DFT results

Crystal & Symmetry & Functional & Result \\
\hline
Na₂ThF₆ & P321, trigonal & DFT (r2SCAN) & hole Frohlich coupling 11.4; mean longitudinal polar phonon 43 meV \\
Pb$_3$ZrTi$_2$O$_9$ & #8 & DFT (r2SCAN) & hole Frohlich coupling 2.04; hole polaron binding 117 meV; hole polaron mass 0.90 m_e; mean longitudinal polar phonon 56 meV \\